With PBEsol+DMFT, we obtain for IrRhZnSn [F-43m] a calculated band gap of 0.0 eV. Calculations on Ti₂O₃ (titanium sesquioxide) [Immm] with HISS (remark: doubtful: it relaxed to a cell whose proportions differ from the given one's by over 8%) yield a density of states within about 0.4 eV of the Fermi level of 0.003 states/eV per atom. Calculations on a (110)-oriented slab of MgY₂Ag (about 10 Å thick) with rev-vdW-DF2 yield a work function of 3.7 eV. Calculations on the point defect Hg_Ga (site 2 of 3) in In₃Ga₃SeTe₅ [Cm] (1 in 9) with r²SCAN+D3(BJ) yield a substitution energy of 1.1 eV. Calculations on the point defect Al_Hg in KHgC₂N₂I [Cmcm] (1 in 6) with r²SCAN yield a calculated widest gap near the Fermi level of 2.805 eV and a calculated gap between filled and empty levels of 0.000 eV. Calculations on Ru₂Si [Pnma] with r²SCAN yield a density of states within about 0.4 eV of the Fermi level of 0.745 states/eV per atom. Calculations on the (110) surface of Ca₃ZrPd₄ [P4/mmm] (4.8 Å film) with HISS yield a work function of 3.0 eV. Calculations on IrBr₃ (iridium tribromide) [C2/m] with TASK yield a calculated band gap of 2.1 eV. Calculations on the neutral point defect V_Zr (site 2 of 2) in Zr₈ZnN₄ [P1̄] (26-atom cell, from the pure elements) with r²SCAN+SOC (remark: doubtful: it includes the strain energy of another functional's geometry) yield a formation energy of 3.7 eV. With GAM, we obtain for a two-dimensional crystal of CoTeI [Pmmn] (3 layers) a density of states within about 0.2 eV of the Fermi level of 0.540 states/eV per atom. Calculations on the (112̄0) surface of HfTiNi₂ [R3̄m] (8.3 Å film) with HSEsol yield a work function of 3.9 eV. Calculations on HfRuSi [Pnma] with HSE yield a density of states within about 0.4 eV of the Fermi level of 0.191 states/eV per atom. Calculations on Ni₆AuAg₃In₂ [P3m1] with BEEF-vdW yield a density of states within about 0.4 eV of the Fermi level of 1.026 states/eV per atom. With r²SCAN, we obtain for the point defect Sc_Cu (site 1 of 2) in kesterite CZGS (1 in 8) (remark: doubtful: the moment doesn't fit the electron count, so bands are partly filled on this k-mesh) a net spin moment of the cell of 0.518 μB and a largest spin moment on one atom of 0.191 μB. Calculations on the (010) surface of VCr₂ [Cmcm] (6.1 Å film) with GGA-PBEsol yield a surface energy of 3.4 J/m². With GGA-PBEsol, we obtain for Mg₂Zr₂Cd [I4/mmm] a density of states within about 0.4 eV of the Fermi level of 0.857 states/eV per atom.